Simulation summary

At the a mean-field microkinetic model on rev-vdW-DF2 (worse than guessing on published processes) level, three-step thermal Mo ALD on Mo(110) (molybdocene dihydride, then O₂, then CH₃OH) (doses: 10 Pa for 2 s then 100 Pa for 10 s then 100 Pa for 10 s, with 5 s purges) (remark: this model missed its lab check; the model has no sink for the precursor's carbon, so any that stays limits growth; saturation is unsure, as dense layers rebuild the surface; self-limited growth; the cycles swing, perhaps falsely, and their mean is taken) shows a net Mo growth per cycle (100 °C) of 1.0 atoms/nm².